First-principles data

We ran DFT (PBEsol) on Pd₃Co₅ (I4/mmm) and found that its elastic tensor component C13 is 164.9 GPa, its elastic tensor component C33 is 305.6 GPa, its elastic tensor component C44 is 142.9 GPa, its largest local spin magnetic moment μ_spin is 1.850 μB and its ν_VRH is 0.286.